RPBE gives Ta at the Σ11 (332)[1-10] symmetric tilt grain boundary in fcc Cu (0.83 solute atoms per nm²) (remark: the same calculation in r2SCAN missed its lab check) a ΔE_seg of the lowest-energy segregation site vs. the most stable bulk Cu site (negative = favourable) of -0.30 eV.
DFT-r2SCAN predicts that interfacial diffusion of Mo at the Cu(111)/β-Si3N4(0001) coincidence interface (lattices matched 9:1 by surface cells, in-plane rotation 0°, Si3N4 lattice strained to fit by -0.3% and -0.3%) (remark: this method missed its lab check; an idealized interface) has an E_seg relative to the most stable bulk Cu site (negative = bound) of -0.63 eV.
RPBE gives interfacial diffusion of F at the Cu(111)/Ru(0001) coincidence interface (13:12 lattice match, 16.1° rotation, strains of -2.7% and -2.7% in Ru) (remark: the same calculation in r2SCAN missed its lab check; an idealized interface) an E_seg relative to the most stable bulk Cu site (negative = bound) of -0.38 eV.